Computed values

a collision-limit estimate on PBE0-D3(BJ) run on the gas-phase reaction NiF → Ni + F (remark: not checked against measurements; a ground state's spin is unsure) finished: log10 of an upper bound on the high-pressure rate constant in s⁻¹ at 200 °C = -29.5, log10 of an upper bound on the high-pressure rate constant in s⁻¹ at 300 °C = -21.7, log10 of an upper bound on the high-pressure rate constant in s⁻¹ at 400 °C = -16.2
HSE06 on r2SCAN geometries run on NbC (Fm-3m), vacancy-mediated migration of Ru, on the Nb sublattice, in a pair with one Nb vacancy (remark: not checked against measurements; a hybrid on so coarse a k-mesh is unreliable in a metal; activation energies built on it missed their lab check) finished: 3D migration barrier = 4.39 eV
DFT (LDA) run on polar orthorhombic (Pca21) ZrO2, (011) film at 0% biaxial strain, single domain, axis 1 the long one and 3 along the polarization as counted from fluorite (remark: not checked against measurements) finished: elastic stiffness coefficient c44 (Voigt notation) = 87 GPa, elastic stiffness coefficient c55 (Voigt notation) = 94 GPa, elastic stiffness coefficient c66 (Voigt notation) = 132 GPa
LAK run on BaNi12B6 (R-3m), r2SCAN-relaxed structure finished: vF (Fermi-surface average) = 2.82 ×10⁵ m/s
DLPNO-CCSD(T)/CBS//B3LYP-D4 plus ωB97M-V/SMD solvation run on Si–O bond cleavage in Si(OSiH3)(OH)2-OSiH3 (a cluster model of SiO2) by HF2⁻ in aqueous solution, 3 additional explicit water molecules, 1 M etchant, associative mechanism (remark: this method missed its lab check) finished: Gibbs free energy of the reactant complex relative to the separated reactants at 25 °C = 17.5 kJ mol⁻¹, ΔG at 25 °C from the separated reactants to the first transition state (Si–F bond formation with hydrogen transfer) = 58.6 kJ mol⁻¹, G_rel of the 1st intermediate (adduct, T = 25 °C, referenced to separated reactants) = 35.5 kJ mol⁻¹, ΔG(IM2) relative to isolated reactants (adduct, T = 25 °C) = 42.3 kJ mol⁻¹, Gibbs free energy change from the isolated reactants to transition state 3 (silicon–oxygen bond scission) at 25 °C = 45.5 kJ mol⁻¹, relative free energy of the product complex (PC) at 25 °C, with the sum of the isolated reactants set to zero = 21.5 kJ mol⁻¹
PBEsol ΔSCF on r2SCAN+rVV10 geometries run on Mo(110), with half a layer of O in threefold hollows (2×1), C atom (in C2F3O2; bonded to 2 O and C) of reacted CF3COOH (split into C2F3O2 (on Mo) and H (on Mo)), coverage 0.89 per nm² (remark: its lab check passed, but had no case like this; other products may be lower) finished: C 1s binding energy (referenced to the Fermi level, calibrated to one measured line) = 287.35 eV
rev-vdW-DF2 run on Mo in place of one N atom 2.1 Å below the TiN(100) surface (remark: this method missed its lab check on pure metals; metastable, as a structure with a displaced host atom lies over 1 eV lower) finished: substitution energy (Mo taken from solid Mo, N returned to gaseous NH3 minus 3/2 H2) = 10.29 eV, E_seg (vs. equivalent site 4.3 Å deep, negative when this site is preferred) = 0.27 eV
HSE06 on r2SCAN geometries run on amorphous Ga-Zn oxide (Ga:Zn = 5:1), O atom (neighbours Ga at 1.84 Å (which has 3 O), Zn at 1.87 Å (4 O), Ga at 1.94 Å (5 O); 2.63 Å from the defect) at an O vacancy (charge +1; the missing O was bonded to 2 Ga and 1 Zn; nearest metals Ga at 1.6 Å, Zn at 2.0 Å, Ga at 2.5 Å, Ga at 2.8 Å and Ga at 3.2 Å) (remark: not checked against measurements; a learned potential made the glass; this form is never the stable one in HSE06) finished: oxygen-17 isotropic hyperfine coupling (HFC) = -76.3 MHz, ¹⁷O hyperfine principal value (smallest in magnitude) = -66.5 MHz, ¹⁷O HFC tensor principal value of intermediate magnitude = -67.4 MHz, largest-magnitude principal component of the oxygen-17 hyperfine interaction = -94.9 MHz
transition-state theory on rev-vdW-DF2//r2SCAN+rVV10 run on clean Cu(111) surface, MoO2Cl2 adsorbed on a full inhibitor layer of ethanol (bound by EtOH → C2H5O* + ½ H2; 4.7 per nm²), less one molecule per cell,, 10 Pa gas pressure, 1.48 nm² cell (remark: not checked against measurements; a better pose may have been missed; the inhibitors move aside, over an unknown barrier; with estimated vibrations) finished: log10 of the equilibrium fractional coverage by the intact molecule at 400 °C, ignoring reactions = -4.4
HSE06+rVV10 on r2SCAN+rVV10 geometries run on one Sb atom on free-standing monolayer 1H-MoS2 with a 21.8° tilt boundary of pentagons and heptagons, with Mo-Mo bonds (remark: not checked against measurements; the saddle is unconfirmed) finished: penetration barrier through the sheet from the landing site = 2.04 eV
PBEsol on HSE06 geometries run on bilayer of a-Al2O3 on top of a-Si3N4, model's 19 Al atoms bonded to five O in the amorphous Al2O3 in a stack (remark: atoms' shifts narrowly missed their lab check; one small model of the interface; the frozen core made Al's shifts 12% off in test molecules) finished: average initial-state binding-energy shift ΔEB of the Al 2p level from its mean in the interior of the amorphous Al2O3 = -0.08 eV, minimum initial-state Al 2p core-level shift relative to the mean line inside the amorphous Al2O3 = -0.67 eV, maximum Al 2p binding-energy shift in the initial-state approximation, referenced to the mean in the amorphous Al2O3 interior = 0.57 eV
DFT-HSE06 run on Re_Hf in free-standing monolayer 1T-HfS2 (remark: such sites, shapes and spins missed their lab check) finished: Bader charge on Re (q = -2) = 0.95 e
scalar-relativistic LDA run on an isolated pair of neutral Co and Rh atoms, lowest electronic state found, head-on collision, by centre-of-mass energy (remark: not checked against measurements) finished: minimum internuclear distance at a collision energy of 1000 eV = 0.601 Å, minimum internuclear distance at a collision energy of 3000 eV = 0.4274 Å
optB88-vdW//rev-vdW-DF2 run on CsCl-type NiAl (remark: not checked against measurements) finished: ΔGf(200 °C), harmonic approximation = -0.650 eV/atom, ΔGf(300 °C), harmonic approximation = -0.648 eV/atom, ΔGf(400 °C), harmonic approximation = -0.647 eV/atom
ωB97M-V//r2SCAN+rVV10 run on non-crystalline Al2O3 with 7.2 surface OH groups per square nanometer, reaction O-H* + InMe3 → O-InMe2* + CH4 (InMe3 = trimethylindium), surface cell area 1.11 nm² (remark: r2SCAN+rVV10 missed its lab check on barriers; includes a surface proton's move; one patch of a glass that a learned potential made; the slab has a lower form) finished: ΔE‡ (from the adsorbed state) = 0.58 eV
HSE06 on r2SCAN geometries run on amorphous InGaZnO4 quenched at 270 K/ps, O atom (bonded to 2 In and 1 Ga at 1.81 to 2.14 Å), sample 6, generated by quenching, no defect introduced (remark: such values missed their lab check; a learned potential made the glass) finished: ¹⁷O QCC (C_Q) = 4.99 MHz
B2GP-PLYP-D3(BJ)//ωB97X-D3(BJ) run on gaseous RhCl2(OH), name: dichloro(hydroxo)rhodium (remark: not checked against measurements; a ground state's spin is unsure; spin-contaminated) finished: vertical ionization energy = 9.74 eV, EA_vert = 2.32 eV
ωB97M-V//ωB97X-D3(BJ) run on gas-phase ion-pair formation e⁻ + 4-CF3C6H4NH2 → C6H6N⁺ (SMILES Nc1cc[c]cc1) + CF3⁻ + e⁻, parent molecule: 4-(trifluoromethyl)aniline (remark: not checked against measurements) finished: thermodynamic threshold (T = 0 K) = 10.66 eV
DFT-PBEsol run on Nb3B3C (Cmcm), r2SCAN structure, axes c < a < b finished: ballistic-limit conductance per cross-sectional area, current crossing the (111) plane = 0.513 ×10¹⁵ S/m²
HSE06 band edges on the r2SCAN+rVV10 line-up run on capacitor at V = 0 (film: wurtzite Al0.67Sc0.33N (0001), both electrodes: NbN (111) with Nb termination), 8 cation layers thick, ordered alloy with minority cations in zigzag chains, rock-salt NbN strained to match the film, abrupt interfaces, single domain (remark: this method missed its lab check; the electrode is strained by up to 5.0%) finished: Φn (P pointing away from the interface) = 1.31 eV, electron SBH at the interface on the head side of the polarization vector = 0.70 eV, p-type Schottky barrier with polarisation pointing away from the interface = 2.71 eV, depth of the valence-band maximum below the electrode Fermi level (P toward the interface) = 3.33 eV
rev-vdW-DF2//r2SCAN+rVV10 run on H2 on the 2×1 reconstructed Ge(100) surface terminated by one H per dimer atom, molecularly adsorbed at 0.78 per nm² (remark: not checked against measurements) finished: adsorption energy E_ads (negative = exothermic) = -0.05 eV
rev-vdW-DF2 run on SiH4 adsorbed on bare W-terminated WC(0001), molecularly adsorbed at 1.14 per nm² (remark: the same calculation in r2SCAN+rVV10 missed its lab check; at best metastable, as a reacted form is lower in r2SCAN+rVV10) finished: adsorption energy E_ads (negative = exothermic) = -2.73 eV
LC-ωPBE-D3(BJ)/SMD//B3LYP-D4 run on aqueous cleavage of the In-N bond of In(OH)2(H2O)-NHIn(OH)2(H2O) (a cluster model of InN) by H2O2 (keeping its O-O bond), 3 extra explicit H2O, [etchant] = 1 M, incoming ligand coordinates to the metal first (remark: this method missed its lab check; the change with temperature is unreliable; the metal has fewer neighbors than in many solids, so may react far more easily than its film; the metal may hold too few waters; ωB97M-V's barriers on metals are below measured ones; forms with a further bridge, which can be much lower, were left out) finished: log10 of the pseudo-first-order Eyring rate constant per bond in s⁻¹ at 80 °C and 1 mol/L etchant = 2.4
harmonic transition-state theory on r2SCAN+rVV10//rev-vdW-DF2 run on the reaction SiIOH* → SiOH* + I* on Si-terminated hexagonal MoSi2(10-11) (remark: the same calculation in rev-vdW-DF2 missed its lab check on barriers; the saddle has no imaginary mode on a rigid slab; the barrier may be too low, as DFT didn't follow the whole path) finished: base-10 logarithm of the forward reaction rate constant in s⁻¹ at 200 °C = 9.9, base-10 logarithm of the forward reaction rate constant in s⁻¹ at 300 °C = 10.6, base-10 logarithm of the forward reaction rate constant in s⁻¹ at 400 °C = 11.1
scalar-relativistic ωB97M-V run on an isolated pair of neutral C and Sr atoms, lowest electronic state found, spin-unrestricted (remark: unlike r2SCAN's) finished: difference between the numbers of majority- and minority-spin electrons at 1.8 Å = 0.00
transition-state theory on HSE06-D3(BJ)//r2SCAN+rVV10 run on non-crystalline SiO2 with 4.1 surface OH groups per square nanometer, reaction C4H10O3P* + H* → C4H10 + HO3P* at a full inhibitor layer of butylphosphonic acid (bound by BuPO3H2 + OH* → PC4H10O3* + H2O; 3.4 per nm²), surface cell area 1.45 nm² (remark: r2SCAN+rVV10 missed its lab check on layers' densities and losses; one patch of a glass that a learned potential made; the slab has a lower form; with estimated vibrations) finished: log10 of the forward rate constant in s⁻¹ at 250 °C = -20.5
RPBE on rescaled rev-vdW-DF2 geometries run on B/CoSi2(111) (Si-terminated surface), 2.0 B/nm², most stable site (remark: the same calculation in rev-vdW-DF2 missed its lab check on pure metals; the thin clean slab is slightly more stable with its upper planes slid) finished: E_ads(B) vs. BH3(g) − 3/2 H2(g) (exothermic if < 0) = 0.11 eV
DFT-HSE06 run on ordered In0.75Al0.25As (P-43m), F replacing As (F(As)), alloy with an ordered atomic arrangement finished: most positive stable charge = 2 e, lower limit of the stable charge states = 0.00 e
DFT-HSE06 run on diamond cubic Si, substitutional Bi impurity (Bi(Si)), spin magnetic moments of 0 and 1 μB in charge states +1 and 0, respectively (remark: depends on the cell's size; such energies were too low in their lab check) finished: vertical PL energy, valence band hole captured by the defect at q = 0 = 1.10 eV, vertical hole photoionization energy of the defect in charge state +1 = 1.12 eV
ωB97X-D3(BJ) run on gaseous Ru(NMe2)2⁺, doublet, cation of: bis(dimethylamido)ruthenium finished: zero-point energy EZP = 4.497 eV
DFT-r2SCAN run on beta-Si3N4, Os replacing Si (Os(Si)), total spin moment of 2 μB in the -4 charge state and 1 μB in the -5 charge state, with a metastable structure in the -5 charge state (remark: one charge is never the lowest (negative U); the spin is unsure; an unsure charge correction; this method missed its lab check) finished: transition level ε(5-/4-) measured from the VBM = 4.62 eV, transition level ε(5-/4-) measured down from the CBM = 0.37 eV
r2SCAN-D4/SMD//B3LYP-D4 run on reaction of the silicon oxynitride model cluster Si(OSiH3)3-NHSiH3 with aqueous F⁻ to break the Si–N bond, 3 additional explicit water molecules, 1 M etchant, associative mechanism (remark: this method missed its lab check; the change with temperature is unreliable; ωB97M-V's Si-N barriers are far below those from measured etch rates) finished: log10 of the pseudo-first-order Eyring rate constant per bond in s⁻¹ at 80 °C and 1 mol/L etchant = 0.4